When substitutional molybdenum on the niobium site (Mo_Nb) in Nb3Te4 (P63/m) (substituted fraction x = 1/12) is calculated with BLYP (remark: doubtful: it includes the strain energy of another functional's geometry), the substitution energy is 0.74 eV. We ran HSE06 on substitutional calcium on the strontium site (Ca_Sr) in SrAgSi (P63/mmc) (substituted fraction x = 1/8) and found that its substitution energy is 0.13 eV. When substitutional gold on the cadmium site (Au_Cd) in AgCuCdSiS4 (I-4) (substituted fraction x = 1/4) is calculated with HSE06 (remark: doubtful: it includes the strain energy of another functional's geometry), the substitution energy is 2.29 eV. We ran PBEsol on substitutional sulfur on the carbon site (S_C) in Ti3AlC (R-3m) (substituted fraction x = 1/7) and found that its substitution energy is 0.57 eV. When substitutional silicon on the phosphorus site (Si_P) (site 5 of 5) in Ga5AlP5As (P1) (substituted fraction x = 1/10) is calculated with PBEsol (remark: doubtful: it relaxed to a cell whose proportions differ from the given one's by over 8%), the substitution energy is 1.38 eV. We ran PBEsol on substitutional gold on the cobalt site (Au_Co) in B2 CoGa (substituted fraction x = 1/16) and found that its substitution energy is 1.53 eV. We ran SevenNet-l3i5 (machine-learned potential) on Cu substituting for Si in FeSi (Pm-3m) (1 in 16) and found that its substitution energy is 0.58 eV. When Zn substituting for Al in LaAl2Ge2 (P-3m1) (1 in 12) is calculated with r2SCAN, the substitution energy is -0.14 eV. When substitutional calcium on the barium site (Ca_Ba) in Ba2LaPd4Sn3 (C222) (substituted fraction x = 1/6) is calculated with HSE06, the substitution energy is 0.19 eV. When substitutional phosphorus on the tin site (P_Sn) in Sr2SnO4 (P42/ncm) (substituted fraction x = 1/4) is calculated with r2SCAN+rVV10, the substitution energy is 1.55 eV. When Ru substituting for Fe (site 2 of 2) in LiFeO3 (P1) (1 in 6) is calculated with PBEsol (remark: not the ground state; doubtful), the substitution energy is 0.18 eV. When substitutional oxygen on the nitrogen site (O_N) in LaVN2 (P31) (substituted fraction x = 1/18) is calculated with r2SCAN+rVV10, the substitution energy is -2.04 eV.